DFT results

compound  space group  functional  remark  electronic DOS in a window of about ±0.2 eV centered on the Fermi energy [states/eV per atom]
YGa3  P63/mmc  DFT (PBEsol)  doubtful  0.254